Calculated properties

| Formula | Space group | Functional | Result |
|---|---|---|---|
| La4Ir | Cmce | DFT-r2SCAN | electron occupation of the 5d subshell per lanthanum atom 2.1; EF-referenced center of mass of the occupied La 5d partial DOS -1.44 eV; electron occupation of the 4f subshell per lanthanum atom 0.1; EF-referenced center of mass of the occupied La 4f partial DOS -1.69 eV; electron occupation of the 5d subshell per iridium atom 7.9; EF-referenced center of mass of the occupied Ir 5d partial DOS -3.06 eV |
| La3RuTl | P63/m | DFT-r2SCAN | electron occupation of the 6s subshell per thallium atom 1.4; EF-referenced center of mass of the occupied Tl 6s partial DOS -6.33 eV; electron occupation of the 6p subshell per thallium atom 2.2; EF-referenced center of mass of the occupied Tl 6p partial DOS -1.00 eV |
| Rh4AuIn5 | P4/mmm | DFT-r2SCAN | electron occupation of the 4d subshell per rhodium atom 8.5; EF-referenced center of mass of the occupied Rh 4d partial DOS -2.51 eV; electron occupation of the 5d subshell per gold atom 9.6; EF-referenced center of mass of the occupied Au 5d partial DOS -5.12 eV; electron occupation of the 5s subshell per indium atom 1.0; EF-referenced center of mass of the occupied In 5s partial DOS -6.98 eV |
| Ba8AgN2 | C2/m | r2SCAN+rVV10 | electron occupation of the 5p subshell per barium atom 6.0; EF-referenced center of mass of the occupied Ba 5p partial DOS -14.24 eV; electron occupation of the 4d subshell per silver atom 9.9; EF-referenced center of mass of the occupied Ag 4d partial DOS -5.22 eV; electron occupation of the 2p subshell per nitrogen atom 4.7; EF-referenced center of mass of the occupied N 2p partial DOS -2.09 eV |
| Sc2Rh5Sn | Pbam | DFT-r2SCAN | electron occupation of the 5p subshell per tin atom 2.8; EF-referenced center of mass of the occupied Sn 5p partial DOS -3.63 eV |
| InPO4 | C2221 | DFT-r2SCAN | electron occupation of the 2p subshell per oxygen atom 4.9; oxygen 2p band centre (filled states only, valence band top at zero) -2.42 eV |
| Ba2MgSb2 | Ibam | r2SCAN+rVV10 | electron occupation of the 5p subshell per barium atom 6.0; barium 5p band centre (filled states only, valence band top at zero) -13.59 eV; electron occupation of the 5s subshell per antimony atom 1.8; antimony 5s band centre (filled states only, valence band top at zero) -8.26 eV; electron occupation of the 5p subshell per antimony atom 5.0; antimony 5p band centre (filled states only, valence band top at zero) -1.36 eV |
| Rh2ZnSn2 | P4/mbm | DFT-r2SCAN | electron occupation of the 4d subshell per rhodium atom 8.6; EF-referenced center of mass of the occupied Rh 4d partial DOS -2.83 eV; electron occupation of the 3d subshell per zinc atom 10; EF-referenced center of mass of the occupied Zn 3d partial DOS -7.61 eV; electron occupation of the 5s subshell per tin atom 1.4; EF-referenced center of mass of the occupied Sn 5s partial DOS -8.44 eV |
| Ca2PdSb | P21/m | r2SCAN+rVV10 | electron occupation of the 4d subshell per palladium atom 9.7; EF-referenced center of mass of the occupied Pd 4d partial DOS -2.64 eV; electron occupation of the 5s subshell per antimony atom 1.7; EF-referenced center of mass of the occupied Sb 5s partial DOS -9.50 eV; electron occupation of the 5p subshell per antimony atom 4.6; EF-referenced center of mass of the occupied Sb 5p partial DOS -2.50 eV |
| NaMg3Al6Si6O18(BO3)3(OH)4 | R3m | DFT-r2SCAN | electron occupation of the 3p subshell per aluminum atom 0.7; aluminum 3p band centre (filled states only, valence band top at zero) -4.40 eV; electron occupation of the 1s subshell per hydrogen atom 0.3; hydrogen 1s band centre (filled states only, valence band top at zero) -6.09 eV; electron occupation of the 3p subshell per silicon atom 0.9; silicon 3p band centre (filled states only, valence band top at zero) -4.89 eV |
| BaCa2LaPt | P4/mmm | DFT-r2SCAN | electron occupation of the 5p subshell per barium atom 6.0; EF-referenced center of mass of the occupied Ba 5p partial DOS -14.56 eV; electron occupation of the 5d subshell per lanthanum atom 2.6; EF-referenced center of mass of the occupied La 5d partial DOS -1.54 eV; electron occupation of the 4f subshell per lanthanum atom 0.2; EF-referenced center of mass of the occupied La 4f partial DOS -2.31 eV |
| Sr5In6 | P-6m2 | DFT-r2SCAN | electron occupation of the 5s subshell per indium atom 1.3; EF-referenced center of mass of the occupied In 5s partial DOS -5.19 eV; electron occupation of the 5p subshell per indium atom 2.7; EF-referenced center of mass of the occupied In 5p partial DOS -1.90 eV |
| Sr2BiSb2 | Immm | r2SCAN+rVV10 | electron occupation of the 5p subshell per antimony atom 4.1; EF-referenced center of mass of the occupied Sb 5p partial DOS -2.23 eV |
| NbBi2 | C2/m | r2SCAN+rVV10 | electron occupation of the 4d subshell per niobium atom 4.4; EF-referenced center of mass of the occupied Nb 4d partial DOS -1.94 eV; electron occupation of the 6s subshell per bismuth atom 1.7; EF-referenced center of mass of the occupied Bi 6s partial DOS -11.07 eV; electron occupation of the 6p subshell per bismuth atom 3.2; EF-referenced center of mass of the occupied Bi 6p partial DOS -2.95 eV |
| TaW7 | Im-3m | DFT-r2SCAN | electron occupation of the 5d subshell per tantalum atom 4.0; EF-referenced center of mass of the occupied Ta 5d partial DOS -2.80 eV; electron occupation of the 5d subshell per tungsten atom 4.9; EF-referenced center of mass of the occupied W 5d partial DOS -2.97 eV |
| C7H15F6N2O2P | P21 | r2SCAN+rVV10 | electron occupation of the 2p subshell per carbon atom 2.7; carbon 2p band centre (filled states only, valence band top at zero) -5.14 eV; electron occupation of the 1s subshell per hydrogen atom 0.6; hydrogen 1s band centre (filled states only, valence band top at zero) -5.20 eV; electron occupation of the 3p subshell per phosphorus atom 0.8; phosphorus 3p band centre (filled states only, valence band top at zero) -7.66 eV |